* Ba₃PbSe₄ (Pm-3m): GGA-PBEsol bulk modulus K 42 GPa
* PtNiSi4 (R-3m): PET-OMat-S (machine-learned potential) c44 19.23 GPa, VRH Poisson's ratio 0.431, longitudinal wave velocity of the polycrystalline aggregate 4.899 km s⁻¹, shear sound speed (polycrystalline) 1.704 km s⁻¹, elastic Debye temperature θ_D 234.2 K